Simulation summary

Within r²SCAN, a Zn atom (bonded to 3 O and 1 H; to 4 O without the defect; 1.69 Å from the defect) at an O vacancy holding two H (charge 0; as two H on metals; the missing O was bonded to 1 Ga and 3 Zn; nearest metals Ga at 1.7 Å, Zn at 2.2 Å, Zn at 2.4 Å, Zn at 2.5 Å and Zn at 3.3 Å) in amorphous ternary oxide containing gallium and zinc in a mole ratio of 1 to 2 (remark: such values missed their lab check; a learned potential made the glass; includes a lasting rearrangement of the glass) is found to have a ⁶⁷Zn quadrupolar coupling constant C_Q of -19.3 MHz and an asymmetry parameter η of the electric field gradient tensor of 0.04.